DFT results

Q: What does HISS give for O vacancy with added H near the amorphous ZrO<sub>2</sub>/amorphous Al<sub>2</sub>O<sub>3</sub> interface (d<sub>int</sub> = 0.1 Å (in a-Al<sub>2</sub>O<sub>3</sub>, from interface #1)) (remark: one site in one model; the defect moves or rebonds away from this site; includes a wider rearrangement of the stack; the same calculation in HSE06 missed its lab check)?
A: The (+1/0) charge transition level above the VBM of amorphous ZrO<sub>2</sub> is 4.92 eV.